| compound | method | smallest bond length between C of the adsorbate and Rh of the surface [Å] | smallest bond length between H of the adsorbate and Rh of the surface [Å] | longest C-H bond length in the adsorbate [Å] | C–C bond distance in the adsorbate [Å] |
|---|---|---|---|---|---|
| C2H5 adsorbed on Rh(100) | rev-vdW-DF2 | 2.09 | 1.89 | 1.16 | 1.52 |